Calculations on gaseous Ru(tBu-dad) (name: (1,4-di-tert-butyl-1,4-diazabutadiene)ruthenium) with G0W0@ωB97X-D3(BJ)//ωB97X-D3(BJ) (remark: not checked against measurements; a ground state's spin is unsure) yield a binding energy of occupied level 13 counted down from the HOMO, degenerate levels counted once of 11.0 eV, a binding energy of occupied level 14 counted down from the HOMO, degenerate levels counted once of 11.4 eV, a binding energy of occupied level 15 counted down from the HOMO, degenerate levels counted once of 11.9 eV, a binding energy of occupied level 16 counted down from the HOMO, degenerate levels counted once of 12.1 eV, a binding energy of occupied level 17 counted down from the HOMO, degenerate levels counted once of 12.2 eV and a binding energy of occupied level 18 counted down from the HOMO, degenerate levels counted once of 12.5 eV.
With G0W0@ωB97X-D3(BJ)//ωB97X-D3(BJ), we obtain for gaseous CoCp(CO)(NMe3) (name: carbonyl(cyclopentadienyl)(trimethylamine)cobalt) (remark: not checked against measurements; a ground state's spin is unsure) a binding energy of occupied level 13 counted down from the HOMO, degenerate levels counted once of 10.3 eV, a binding energy of occupied level 14 counted down from the HOMO, degenerate levels counted once of 10.7 eV, a binding energy of occupied level 15 counted down from the HOMO, degenerate levels counted once of 12.4 eV, a binding energy of occupied level 16 counted down from the HOMO, degenerate levels counted once of 13.0 eV, a binding energy of occupied level 17 counted down from the HOMO, degenerate levels counted once of 13.0 eV and a binding energy of occupied level 18 counted down from the HOMO, degenerate levels counted once of 13.3 eV.
Calculations on gaseous Mo(SiMe3)F5 (name: pentafluoro(trimethylsilyl)molybdenum) with G0W0@ωB97X-D3(BJ)//ωB97X-D3(BJ) (remark: not checked against measurements) yield a binding energy of occupied level 13 counted down from the HOMO, degenerate levels counted once of 17.1 eV, a binding energy of occupied level 14 counted down from the HOMO, degenerate levels counted once of 17.4 eV, a binding energy of occupied level 15 counted down from the HOMO, degenerate levels counted once of 17.5 eV, a binding energy of occupied level 16 counted down from the HOMO, degenerate levels counted once of 22.8 eV, a binding energy of occupied level 17 counted down from the HOMO, degenerate levels counted once of 23.8 eV and a binding energy of occupied level 18 counted down from the HOMO, degenerate levels counted once of 35.7 eV.
With G0W0@ωB97X-D3(BJ)//ωB97X-D3(BJ), we obtain for gaseous WF5(SH) (name: pentafluoro(sulfanyl)tungsten) (remark: not checked against measurements) a binding energy of occupied level 13 counted down from the HOMO, degenerate levels counted once of 23.6 eV, a binding energy of occupied level 14 counted down from the HOMO, degenerate levels counted once of 36.8 eV and a binding energy of occupied level 15 counted down from the HOMO, degenerate levels counted once of 37.8 eV.